First-principles data

rhombohedral In6PAs5 (space group R3) | hybrid DFT (HSE06) | strong optical absorption onset E_onset at 10 μm⁻¹: 2.404 eV | optical reflectivity at a wavelength of 589 nm: 30.17 % | refractive index at 589 nm: 3.411 | extinction coefficient at 589 nm: 0.287 | refractive index at 193 nm: 1.509 | extinction coefficient at 193 nm: 2.592
monoclinic Cr2Lu2C3 (space group C2/m), (100) in-plane biaxial strain of +1.6% | WC (remark: doubtful: the average over energy may be far from the value at the Fermi level itself, and can even change the other way) | DOS near E_F (about ±0.2 eV): 0.625 states/eV per atom
W2Co3PtNi2 (space group Pmm2), +0.75% uniaxial strain along [001] | PET-OMat-S (machine-learned potential) | atomic volume: 12.5 Å³ per atom
Sc2AuSi3 (space group P-6m2) | PET-MAD-S 1.6 (machine-learned potential) (remark: doubtful: it relaxed to a cell whose proportions differ from the given one's by over 8%) | formation energy from the elements: -0.56 eV per atom
Nb8Ni3Au (space group C2/m) | hybrid DFT (HSE06) | formation energy from the elements: -0.08 eV per atom
tetragonal Li3PO4 (lithium phosphate) (space group I-42m) | AM05 (remark: doubtful) | hole conductivity effective mass (directional harmonic mean): 5.686 m₀
cubic Cr3Ge (space group Fm-3m), (111) in-plane biaxial strain of -1% | PET-OMat-S (machine-learned potential) | atomic volume: 12.6 Å³ per atom
orthorhombic Al3Ni3Co2 (space group Amm2), pressurized to 10 GPa | BEEF-vdW | DOS near E_F (about ±0.2 eV): 0.648 states/eV per atom | spin polarization near E_F: -52.60 % | max. atomic spin moment m_s: 0.829 μ_B
tetragonal PtCo (space group P4/nmm) | MACE-MPA-0 (machine-learned potential) (remark: without LO-TO splitting) | highest Γ-point phonon frequency: 225 cm^-1
Ti2V2C3 (space group R3m) | DFT (PBEsol) | DOS near E_F (about ±0.2 eV): 0.489 states/eV per atom
cubic Cu3SrGe4O12 (space group Im-3) | MGGAC | net magnetic moment μ: 0.15 Bohr magnetons per atom
tetragonal Cu2MoZr5 (space group I4/mmm) | DFT (PBEsol) | formation energy from the elements: -0.03 eV per atom